Simulation summary

crystal, case, method, remark, height of the middle anion above the metals' mean at s = 2.72 Å [angstrom], height of the middle anion above the metals' mean at s = 3.12 Å [angstrom], height of the middle anion above the metals' mean at s = 3.52 Å [angstrom], height of the middle anion above the metals' mean at s = 3.91 Å [angstrom], height of the middle anion above the metals' mean at s = 4.29 Å [angstrom], height of the middle anion above the metals' mean at s = 4.68 Å [angstrom]
single quintuple layer of In2Se2Te in the α-In2Se3 type with Se-In-Se-In-Te atomic sheets from the bottom, "polar form: 4-fold metal down, uniform switching, fixed cell, starting 4-fold down and 6-fold up, s = path length over all atoms", r²SCAN+rVV10, "not checked against measurements; rough, as the gap is nearly or fully closed", -0.05, -0.15, -0.24, -0.32, -0.38, -0.42